Simulation summary

r2SCAN+U gives CuFeRh₄O₈ (F4̄3m) a volume of 11.1 Å³ per atom.
optB86b-vdW gives Li2Hg2Te3 (R-3m) a volume of 29.6 Å³ per atom.
r2SCAN gives half-Heusler HfIrBi a volume of 22.0 Å³ per atom.
r2SCAN predicts that MnHfN₂ (P6₃mc) has a volume of 12.3 Å³ per atom.